First-principles data

## isolated neutral I–W diatomic system, lowest electronic state found, head-on collision, by centre-of-mass energy
scalar-relativistic LDA results
remark: not checked against measurements
r_min(E = 300 eV): 1.004 Å
r_min(E = 1000 eV): 0.750 Å
r_min(E = 3000 eV): 0.553 Å

## amorphous In2O3, O atom (bonded to 3 In; 3.24 Å from the defect) at an O vacancy (charge 0; the missing O was bonded to 4 In; nearest metals In at 1.8 Å, In at 2.2 Å, In at 2.9 Å, In at 3.0 Å and In at 3.1 Å)
r2SCAN meta-GGA results
remark: such values missed their lab check; a learned potential made the glass; it may ionize in a larger cell; includes a lasting rearrangement of the glass
¹⁷O quadrupole coupling C_Q (eQV_zz/h): 5.06 MHz
asymmetry ηQ of the quadrupole coupling tensor: 0.30

## Zn(C2H5)2(a) + MoO2I2(a) → Zn(C2H5)2I(a) + MoO2I(a) on a Mo(110) surface
rev-vdW-DF2 results
remark: this method missed its lab check; only an estimate, as no saddle converged; a reactant or product has no intact minimum
energy barrier measured from the isolated adsorbed reactants: 1.02 eV

## amorphous SiO2 with 4.1 OH per nm², etch step (*O)2SiF2 + HCOOH(g) → (*O)SiF2(OCHO) + *OH (HCOOH breaking the Si-O back bond; once the site has reacted with 1 HF), at the Si that starts bonded to F at 1.57, F at 1.58, O at 1.60 and O at 1.61 Å, whose 1.61 Å bond breaks, 1.45 nm² cell
r2SCAN+rVV10 results
remark: this method missed its lab check on barriers; one patch of a glass that a learned potential made; one site of one small amorphous model; the surface is metastable, as it has a lower form
activation energy from the adsorbed state: 0.86 eV
transition state energy ETS referenced to the free reactants: 0.16 eV
Ea (reverse): 0.07 eV

## adsorbate-free Si(100) with buckled Si-Si dimers in a p(2×2) arrangement, O atom (bonded to H and O) of intact adsorbed H2O2, coverage 0.85 per nm²
r2SCAN ΔSCF on r2SCAN+rVV10 geometries results
remark: not checked against measurements; at best metastable, as a reacted form is lower; less sure, as electrons probably drifted into a level that the hole pulls down
ΔEB(O 1s) relative to gas-phase H2O2 (O bonded to H and O): -3.44 eV
final-state (screening) part of the O 1s shift (relative to O bonded to H and O in gaseous H2O2): -4.92 eV

## a-Al2O3 with a surface OH coverage of 7.2 per nm², reaction O-H* + MoOCl4 → O-MoOCl3* + HCl at a full inhibitor layer of aniline (bound by aniline + OH* → C6H6N* + H2O; 4.5 per nm²), less one molecule per cell,, 1.11 nm² cell, gas at 10 Pa
transition-state theory on rev-vdW-DF2//r2SCAN+rVV10 results
remark: not checked against measurements; from a constrained structure, not a true saddle; one patch of a glass that a learned potential made; the slab has a lower form; the true top may be higher; with estimated vibrations
decadic logarithm of the rate coefficient in s⁻¹ for reaction out of the adsorbed state at 400 °C: -0.3

## the asymmetric 38.8° grain boundary (-8 -11 10)/(16 -5 -2) (Σ95) in CsCl-type RuAl
r2SCAN meta-GGA results
remark: not checked against measurements
GB energy: 1.79 J m-2

## amorphous phase of In-Ga-Zn-O with 3:2:1 cation stoichiometry, O atom (bonded to 1 In, 1 Ga and 1 Zn at 1.84 to 2.00 Å), defect-free, quenched sample 1
HSE06 on r2SCAN geometries results
remark: such values missed their lab check; a learned potential made the glass
¹⁷O quadrupole coupling C_Q (eQV_zz/h): 5.67 MHz

## the reaction cyclo[CCCHCHCHCH]* + O* → cyclo[CCCCHCHCH]* + OH* on Ir(211)
r2SCAN+rVV10//rev-vdW-DF2 results
remark: not checked against measurements
reaction energy relative to isolated adsorbed species, without coadsorbate interactions: 0.18 eV

## As2Hf3 (Pnma), r2SCAN structure, axes b < c < a
HSE06 hybrid DFT results
ballistic conductance per unit area across the (001) plane: 0.237 ×10¹⁵ S/m²
ballistic conductance per unit area across the (100) plane: 0.208 ×10¹⁵ S/m²
ballistic conductance per unit area across the (010) plane: 0.211 ×10¹⁵ S/m²
ballistic conductance per unit area across the (110) plane: 0.212 ×10¹⁵ S/m²
ballistic conductance per unit area across the (101) plane: 0.222 ×10¹⁵ S/m²
ballistic conductance per unit area across the (011) plane: 0.219 ×10¹⁵ S/m²

## zincblende AlP (F-43m), Cu interstitial (Cu_i), charge +1, no free-carrier scattering
HSE06 (partly with r2SCAN force constants) + T-matrix and Boltzmann transport results
remark: the same calculation in r2SCAN missed its lab check on dopants that give free carriers; the defect's scattering is probably a little low
threshold defect concentration (10% decrease in lattice thermal conductivity κ_lat, 300 K): 3.3e+18 cm⁻³
threshold defect concentration (50% decrease in lattice thermal conductivity κ_lat, 300 K): 7.1e+19 cm⁻³

## amorphous Si4O5N2, reaction Si-N + NH3 → Si-NH2 + H-N of one molecule with one Si-N bond, at one 1.71 Å bond picked as typical, with the attacked Si bonded to 1 O and 3 N, and the leaving N to 3 Si at angles of 113° and 119° to the bond
r2SCAN+rVV10 results
remark: a learned potential made the glass; other bonds change too
ΔZPE of the pre-reaction complex (vs. free molecule + bare glass): 0.15 eV

## gas-phase dissociative electron attachment e⁻ + SnEt2Cl2 → SnEtCl2⁻ + C2H5
ωB97M-V//ωB97X-D3(BJ) results
remark: not checked against measurements
thermochemical threshold at 0 K: -0.37 eV

## Ru(0001) with an adatom, reaction Ru(hfac)* + Hhfac(g) → Ru(hfac)2* + 0.5 H2(g) at the added Ru atom (originally bonded to 3 Ru), 1.57 nm² cell
RPBE//r2SCAN+rVV10 results
remark: not checked against measurements; its electronic state is in doubt
reaction energy of the ligand uptake step: -0.21 eV

## 4H-CSi, Sn at the C position (Sn_C), 4H polytype, hexagonal (h) C site, neutral
DFT (PBEsol) results
remark: from a small supercell, whose images affect the defect strongly
on-site spring constant k_min of tin in the most compliant direction: 24.8 eV/Å²
middle eigenvalue of the on-site force-constant matrix of Sn: 25.7 eV/Å²
Sn self-force constant along the stiffest principal axis: 25.7 eV/Å²

## substitutional nitrogen impurity (N_O) in an amorphous oxide of In and Ga in the atomic ratio 3:1, at an O site originally bonded to Ga at 2.01 Å, In at 2.07 Å, In at 2.08 Å, In at 2.28 Å
DD-PBE0 results
remark: a learned potential made the glass; not checked against measurements, and a related check on crystals missed; a single hole may be bound too weakly; one site in one model
(+/0) charge transition level below the CBM: 0.63 eV
(0/-) charge transition level below the CBM: 1.23 eV
(+/0) charge transition level above the VBM: 2.32 eV
(0/-) charge transition level above the VBM: 1.71 eV